| Crystal | Space group | System | Functional | Computed band gap Eg [eV] |
|---|---|---|---|---|
| monoclinic Hg2Zn2S3Se | Cm | - | vdW-DF-cx | 0.5 |
| In2PSb | - | (110) film, about 9 Å thick, with As for the outermost P | HISS | 1.7 |
| tetragonal intermetallic Mn4Co3Ni(100) surface | I4/mmm | 8.0 Å thick film | HSE12 | 0.0 |
| tetragonal LaPtAlSi2 (lanthanum platinum aluminum silicide) | I4mm | (100) face, 10.9 Å thick film | GGA-PBEsol | 0.0 |
| tetragonal intermetallic Mg4In5Ga(101) surface | P4/mmm | 12.8 Å thick film | DFT-LDA | 0.0 |
| orthorhombic ZrTaN3 (zirconium tantalum nitride) | Pnma | (100) face, 11.4 Å thick film | HSE | 1.1 |
| monoclinic HfPt4S2Se8 | Cm | - | HSEsol | 0.5 |
| Sc4Au3Ge | R-3m | - | r2SCAN+SOC | 0.0 |